{"formula": "monoclinic NiPtTi2Si4", "sg": "Pm, #6", "xc": "DFT (LDA)", "lattice parameter along the a axis [Å]": 5.302, "unit cell dimension b [Å]": 3.620, "cell length c [Å]": 5.903, "D_calc [g cm⁻³]": 6.769, "average distance from each atom to its closest neighbor [Å]": 2.375, "∠(a, c) of the conventional cell [deg]": 90.64}
{"formula": "hexagonal CrN", "sg": "P-6m2, #187", "xc": "DFT-PBE", "density of states within about 0.2 eV of the Fermi energy [states/eV per atom]": 0.711, "mean Fermi velocity ⟨vF⟩ [10⁵ m/s]": 3.287}